Computed values

β-PbF2(111), reaction Pb(py)2* + 2 F* → Pb vacancy + PbF2(py)2(g) (py = pyridine) at a top Pb atom (originally bonded to 7 F), 1.35 nm² cell
functional: HSE06-D3(BJ)//r2SCAN+rVV10
remark: not checked against measurements; a state may be metastable; crowded by its periodic images; the vacancy's form may be peculiar to r2SCAN+rVV10
etch product desorption energy: 2.87 eV

the reaction cyclo[CCHCH(O)CHCH]* + O* → cyclo[CCCHCH(O)CH]* + OH* on Ir(100)
functional: r2SCAN+rVV10//rev-vdW-DF2
remark: not checked against measurements
ΔrE for separately adsorbed species: -0.16 eV

near-interface O interstitial in the m-HfO2(001)/a-SiO2 stack, 0.3 Å into the monoclinic HfO2 from interface 2, bonded to 2 Si at charge +2, bonded to 2 Si at charge -2, Fermi level at the VBM of monoclinic HfO2, against O2 molecules
functional: HSE06
remark: one site in one model; the defect moves or rebonds away from this site; not checked against measurements
formation energy of the +2 charge state: -1.61 eV
formation energy of the 0 charge state: 0.94 eV
formation energy of the -1 charge state: 3.73 eV
formation energy of the -2 charge state: 5.88 eV

HfB2 (P6/mmm), tungsten diffusing interstitially
functional: PBEsol on r2SCAN geometries
remark: not checked against measurements
E_int − E_min, with E_int for the true interstitial and E_min for the lowest-energy form, on a host site: 0.62 eV